First-principles data

Q: What does r2SCAN+U give for nickelous sulfate in Cmcm, #63?
A: The mean Ni spin moment together with the spin it induces in its surroundings is 2 μB.